Calculated properties

## a-Si3N4 with 4.3 NH2/nm² and 4.3 NH/nm², dicobalt hexacarbonyl tert-butylacetylene adsorbed, 1.16 nm² of surface per supercell
r²SCAN+rVV10 results
remark: a lower, reacted state exists; one patch of a glass that a learned potential made; the slab has a lower form
shortest distance from the molecule's O to the surface's H: 2.30 Å
net Bader charge of the adsorbed molecule: -0.04 e